DFT results

- Ag2CdSiSe3S [Pc]: r2SCAN+rVV10 volume 24.4 Å³ per atom
- RhBi17Y6O36 [#1], no spin: r2SCAN volume 17.2 Å³ per atom